DFT results

- TiPtS2Se2 (P-3m1): HSE06+D3(BJ) formation energy per atom -0.91 eV per atom
- Ga₃AlP₂Sb₂ (Pmm2): r²SCAN average volume per atom 24.4 Å³/atom
- Pb3Si11 (I-4m2): PET-OMat-S (machine-learned potential) formation energy per atom 0.27 eV per atom
- Ba₂LaNbO₆ (R-3), -0.8% biaxial strain in the (0001) plane: r²SCAN total (electronic + ionic) dielectric constant 68.4 [measured: unstrained Ba2LaNbO6 (phase not stated): static permittivity 37.4 (ceramic, at 7.2 GHz)]